Simulation summary

the (001) MnP-type molybdenum monoarsenide surface (6.4 Å thick) was studied in PBE (remark: doubtful: it includes the strain energy of another functional's geometry), where its surface energy σ equals 1.77 J m-2.
Within PBEsol, the (11-20) Hg3SeTe2 surface in P3m1 (9.0 Å thick) is found to have a surface energy σ of 0.16 J m-2.
In experiments on SiO2 (phase not stated), the mean surface energy is 0.2577 J/m² (powder, filler surface in air, sum of dispersion and polar components, gravimetric wetting measurement). Within PBEsol+D3(BJ), the (110) surface of orthorhombic tridymite (silicon(IV) oxide) in C2221 (4.4 Å thick) (remark: doubtful: it includes the strain energy of another functional's geometry) is found to have a surface energy σ of 0.64 J m-2.
The (100) surface of CuCrF4 (copper chromium fluoride) in Cmmm (10.1 Å thick) was studied in PBEsol, where its surface energy σ equals 1.04 J m-2.
the (100) In3P2As surface in I-4m2 (4.3 Å thick) was studied in PBEsol+D3 (remark: doubtful: it includes the strain energy of another functional's geometry), where its surface energy σ equals 0.67 J m-2.
Within LDA, the (11-20) ordered Ga0.5Al0.5N surface in P3m1 (4.7 Å thick) (remark: doubtful: it includes the strain energy of another functional's geometry) is found to have a surface energy σ of 2.36 J m-2.
The (110) surface of NaLiSiH6 in F-43m (10.0 Å film) was studied in r2SCAN, where its surface energy σ equals 0.42 J m-2.
the (11-20) Pb5SSe2Te2 surface in R3m (8.8 Å thick) was studied in PBEsol, where its surface energy σ equals 0.34 J m-2.
Within CHGNet 0.3.0 (machine-learned potential), the (100) surface of Ga2AlSb3 in Imm2 (6.6 Å film) is found to have a surface energy σ of 0.27 J m-2.
Within PET-OMAD-S (machine-learned potential), the (111) surface of TaRu3 in Pm-3m (8.9 Å film) is found to have a surface energy σ of 2.54 J m-2.
Within r2SCAN, the (110) surface of Rb2ClI in P4/mmm (8.8 Å film) is found to have a surface energy σ of 0.15 J m-2.
Within vdW-DF-cx, the (11-20) surface of LiAgCl2 (lithium silver chloride) in R3m (6.0 Å thick) is found to have a surface energy σ of 0.28 J m-2.
Within PBEsol, the (110) surface of BSb in F-43m (5.6 Å film) (remark: doubtful: it includes the strain energy of another functional's geometry) is found to have a surface energy σ of 1.38 J m-2.
The (101) surface of KFe2As2 (potassium iron arsenide) in I4/mmm (7.2 Å thick) was studied in PBEsol (remark: doubtful: it includes the strain energy of another functional's geometry), where its surface energy σ equals 0.97 J m-2.
Within PBEsol, the (010) surface of AlGa5P6 (aluminum gallium phosphide) in Cm (11.7 Å thick) (remark: doubtful: it includes the strain energy of another functional's geometry) is found to have a surface energy σ of 0.89 J m-2.
Within rSCAN, the (001) surface of W2MoSi6 (tungsten molybdenum silicide) in C222 (6.6 Å thick) (remark: doubtful: it includes the strain energy of another functional's geometry) is found to have a surface energy σ of 2.18 J m-2.
Within PBE, the (010) surface of ScVGe2Si2 in Amm2 (5.4 Å film) (remark: doubtful: it includes the strain energy of another functional's geometry) is found to have a surface energy σ of 1.52 J m-2.
When Mo (Im-3m) is measured, the mean surface energy is 1.96 J/m² (solid at melting point). the (110) molybdenum surface in Im-3m (6.7 Å thick) was studied in spline MEAM (force field), where its surface energy σ equals 2.63 J m-2.
the (110) CsCl-type iron monoaluminide surface (4.1 Å thick) was studied in SevenNet-l3i5 (machine-learned potential), where its surface energy σ equals 1.88 J m-2.
the (010) Pb2SnSiCGe3 surface in Amm2 (8.3 Å thick) was studied in PET-OMat-S (machine-learned potential), where its surface energy σ equals 0.60 J m-2.
The (10-10) surface of CdZrN2 (cadmium zirconium nitride) in R-3m (5.7 Å thick) was studied in PET-MAD-S 1.6 (machine-learned potential), where its surface energy σ equals 2.08 J m-2.
The (11-20) surface of MoP in P-6m2 (9.6 Å film) was studied in PBE (remark: doubtful: it includes the strain energy of another functional's geometry), where its surface energy σ equals 2.39 J m-2.
the (100) strontium lanthanum gallate surface in I4mm (7.7 Å thick) was studied in MACE-MPA-0 (machine-learned potential), where its surface energy σ equals 0.95 J m-2.
As measured, the (111) surface of BaF2 (Fm-3m) has a surface energy of 0.28 J/m² (single crystal, (111) face, low temperature, cleavage). The (111) surface of cubic BaF2 in Fm-3m (14.5 Å film) was studied in WC, where its surface energy σ equals 0.37 J m-2.